Calculated properties

crystal, symmetry, system, functional, remark, hole mass (harmonic mean over directions) [m_e]
Mg3Cd3S4Se2, No. 156, -, PBEsol+D3, -, 0.473
Cs2WO3, No. 190, -, r2SCAN, doubtful, 2.272
C5N4, No. 161, -, rev-vdW-DF2, doubtful, 3.010
Mg6SSeTe4, No. 156, strained +2.25% in shear between [0001] and [11-20], PBEsol+D3, -, 0.552
C20H8Br2Mn2O8S2, No. 2, -, r2SCAN+rVV10, doubtful, 4.376
SrIn2SnO6, R-3, -, r2SCAN+rVV10, doubtful, 2.292
Mg3Cd2HgSe6, No. 156, at 2 GPa, r2SCAN, -, 0.381
BaSr2AlO4F, No. 140, -, r2SCAN, -, 1.925
SnSi2O6, No. 21, (001) in-plane biaxial strain of +1.2%, PBEsol, doubtful, 2.021
AgScF4, No. 123, -, vdW-DF-C09, doubtful, 4.103
copper(I) dicyanamide (CuC2N3), No. 62, (001) in-plane biaxial strain of -1%, PBEsol, doubtful, 1.136
BeHgZnCdS4, Cm, -, PBEsol, -, 0.335